First-principles data

## isolated slab with 6 metal-atom layers built from bulk P21/c ZrO₂ in the (1̄11) orientation, bare slab, 2 Y_Zr + 1 V_O per 44 Å² cell, Y in the 2nd cation layer
LDA on r²SCAN+rVV10 geometries results
remark: the same calculation in r2SCAN+rVV10 missed its lab check; includes a move of the O vacancy to the surface
Y segregation energy relative to the slab centre (negative if favourable): -0.598 eV per Y